Simulation summary

HCO/Mo(110) with 1.7 preadsorbed C6H5C2H5 per nm², 1.75 nm² cell, PhEt: ethylbenzene by rev-vdW-DF2 (remark: the search may have missed a lower arrangement of the layer) -> net charge of the adsorbed species by Bader analysis -1.24 e, adsorption-induced work function change 0.01 eV, largest harmonic frequency of the adsorbed species 2906 cm⁻¹
CH2CHC adsorbed on Ru(0001) by rev-vdW-DF2 -> net charge of the adsorbed species by Bader analysis -0.64 e, ΔΦ upon adsorption (1 adsorbate per 1.02 nm²) -0.48 eV, largest harmonic frequency of the adsorbed species 3047 cm⁻¹
trimethyl(pyrrolidino)silane adsorbed on bare TiN(100), 0.86 intact molecules per nm² by r²SCAN+rVV10 -> net charge of the adsorbed species by Bader partitioning -0.08 e, work function change upon adsorption -0.74 eV
Ga(tBu)3 adsorbed on α-cristobalite SiO2(101) with 4.9 single silanols per nm², 0.61 intact molecules per nm² by r²SCAN+rVV10 -> net charge of the adsorbed species by Bader partitioning 0.01 e, E_vac(after adsorption) − E_vac(before adsorption) 0.08 eV
cyclo[CH(SiCl₂)CHCHCHCH]/tetragonal MoSi₂(112) (Si-terminated) by rev-vdW-DF2 (remark: the surface itself rearranges) -> net charge of the adsorbed species by Bader analysis -2.47 e, ΔΦ upon adsorption (1 adsorbate per 1.24 nm²) -0.08 eV, largest harmonic frequency of the adsorbed species 2981 cm⁻¹
CHCHCHCCHCHC adsorbed on Rh(211) by rev-vdW-DF2 -> net charge of the adsorbed species by Bader analysis -0.87 e, ΔΦ upon adsorption (1 adsorbate per 1.07 nm²) -0.70 eV, largest harmonic frequency of the adsorbed species 3026 cm⁻¹
HBr on fluorinated monoclinic HfO₂(-111) with 18.3 F/nm², 0.76 intact molecules per nm² by r²SCAN+rVV10 (remark: the surface is metastable, as it has a lower form) -> net charge of the adsorbed species by Bader partitioning 0.07 e, E_vac(after adsorption) − E_vac(before adsorption) -0.27 eV
SiMe4 adsorbed on bare C54-TiSi2(001), 0.64 intact molecules per nm² by r²SCAN+rVV10 (remark: the thin slab distorts; the surface is metastable, as it has a lower form) -> net charge of the adsorbed species by Bader partitioning -0.08 e, work function change upon adsorption -0.45 eV
COH adsorbed on Ni-terminated δ-Ni₂Si(100) (axes b < a < c) by rev-vdW-DF2 -> net charge of the adsorbed species by Bader analysis -0.45 e, ΔΦ upon adsorption (1 adsorbate per 1.05 nm²) -0.29 eV, largest harmonic frequency of the adsorbed species 3496 cm⁻¹
SiH2N(CH3)2 adsorbed on Si-terminated HfSi(210) (axes b < c < a) by rev-vdW-DF2 -> net charge of the adsorbed species by Bader analysis -0.44 e, ΔΦ upon adsorption (1 adsorbate per 1.07 nm²) -0.74 eV, largest harmonic frequency of the adsorbed species 3019 cm⁻¹
Ti(OiPr)4 adsorbed on bare monoclinic ZrO2(-111), 0.56 intact molecules per nm² by r²SCAN+rVV10 (remark: at best metastable, as a reacted form is lower in r2SCAN+rVV10) -> net charge of the adsorbed species by Bader partitioning -0.04 e, E_vac(after adsorption) − E_vac(before adsorption) -1.19 eV
Ir(CH₂CHCH₂)₂(CH₂CHCH) on Al/Ir-terminated IrAl(110) by rev-vdW-DF2 -> net charge of the adsorbed species by Bader analysis -1.19 e, ΔΦ upon adsorption (1 adsorbate per 1.79 nm²) -0.78 eV, largest harmonic frequency of the adsorbed species 3084 cm⁻¹
SiFN(CH3)2 adsorbed on Ru/Si-terminated CsCl-type RuSi(110) by rev-vdW-DF2 -> net charge of the adsorbed species by Bader analysis 0.07 e, ΔΦ upon adsorption (1 adsorbate per 0.97 nm²) -0.70 eV, largest harmonic frequency of the adsorbed species 3026 cm⁻¹
Ir(CH2CHCH2)(CO)3 adsorbed on Ir(211) precovered with 5.5 H per nm², 1.82 nm² cell by rev-vdW-DF2 (remark: an adsorbed state may be short-lived; only a state on top of the layer, and a chemisorbed one may have been missed; it may split as it lands) -> net charge of the adsorbed species by Bader analysis -0.01 e, adsorption-induced work function change -0.11 eV, largest harmonic frequency of the adsorbed species 3132 cm⁻¹
CHCHCHCHCH on the Si-terminated (10-12) surface of NbSi₂ by rev-vdW-DF2 -> net charge of the adsorbed species by Bader analysis -2.03 e, ΔΦ upon adsorption (1 adsorbate per 1.53 nm²) -0.47 eV, largest harmonic frequency of the adsorbed species 3031 cm⁻¹
Co(CO) on Al/Co-terminated CoAl(110) by rev-vdW-DF2 -> net charge of the adsorbed species by Bader analysis -0.62 e, ΔΦ upon adsorption (1 adsorbate per 0.91 nm²) -0.01 eV, largest harmonic frequency of the adsorbed species 1767 cm⁻¹